DFT results

tetragonal LaZn2GaGe in P4/nmm by r2SCAN -> nearest neighbours (Zn–Ge) 2.47 Å, nearest neighbours (Zn–Ga) 2.54 Å, nearest neighbours (La–Ge) 3.28 Å
tetragonal HfZrMnCo in P4mm by r2SCAN -> nearest neighbours (Hf–Co) 2.72 Å, nearest neighbours (Zr–Co) 2.81 Å, nearest neighbours (Hf–Mn) 2.84 Å
cubic Sc2RhAl in Fm-3m by r2SCAN -> nearest neighbours (Sc–Al) 2.86 Å, nearest neighbours (Sc–Rh) 2.86 Å
orthorhombic CuAgAu14 in Amm2 by r2SCAN -> nearest neighbours (Cu–Au) 2.83 Å, nearest neighbours (Au–Au) 2.85 Å, nearest neighbours (Ag–Au) 2.87 Å
tetragonal Sc4CuAl3 in P4/mmm by r2SCAN -> nearest neighbours (Sc–Cu) 2.79 Å, nearest neighbours (Sc–Al) 2.95 Å
tetragonal Y2FePt3Ge4 in P-4m2 by r2SCAN -> nearest neighbours (Pt–Ge) 2.45 Å, nearest neighbours (Fe–Ge) 2.50 Å, nearest neighbours (Y–Ge) 3.15 Å
triclinic C30H24N4O2 in P1 by r2SCAN+rVV10 -> nearest neighbours (H–O) 0.99 Å, nearest neighbours (H–N) 1.03 Å, nearest neighbours (C–H) 1.08 Å, nearest neighbours (C–O) 1.26 Å, nearest neighbours (C–N) 1.32 Å, nearest neighbours (C–C) 1.38 Å
triclinic TmWO4Cl in P-1 by r2SCAN -> nearest neighbours (W–O) 1.76 Å, nearest neighbours (Tm–O) 2.22 Å, nearest neighbours (Tm–Cl) 2.69 Å